## gaseous SbH, name: antimony monohydride
ωB97M-V//ωB97X-D3(BJ) results
cation energy change on optimisation from the neutral molecule's geometry: 0.00 eV
negative-ion energy change on relaxing from the neutral's geometry: 0.00 eV